Computed values

Task: estimate the DFT-r2SCAN result for Al2Ga3NP4 [Cm].
Answer: lattice parameter along the a axis 12.32 Å, lattice constant b 3.738 Å and unit-cell parameter c 9.131 Å

Task: estimate the DFT-HSE06 result for Sb incorporated on the Ge sublattice (Sb_Ge) (site 9 of 11) in tin germanide SnGe11 [P1] (site fraction 1/33).
Answer: substitutional energy 0.88 eV